compound & case & method & distance from V to C (the 3 nearest C among the neighbors of V and of its starting site) [Å] & stretching force constant between V and C (the 3 nearest C among the neighbors of V and of its starting site) [eV/Å²] & distance from V to Si (the 3 nearest Si among the neighbors of V and of its starting site) [Å] & stretching force constant between V and Si (the 3 nearest Si among the neighbors of V and of its starting site) [eV/Å²] & distance from V to Si (the 4th nearest Si among the neighbors of V and of its starting site) [Å] & stretching force constant between V and Si (the 4th nearest Si among the neighbors of V and of its starting site) [eV/Å²] \\
\hline
3C-SiC & vanadium dopant on a C site, net charge +3, off-centre V in the optimised geometry, akin to an interstitial with an adjacent vacancy & HSE06 hybrid DFT & 1.99 & 9.9 & 2.26 & 14.1 & 3.48 & -1.5 \\